DFT results

* Janus SnSSe [P3m1]: PBE+D3(BJ) B0 35 GPa
* hexagonal Co₃SiGe [P6̄m2], 3/3 superlattice: PBEsol magnetic moment per atom 0.32 Bohr magnetons per atom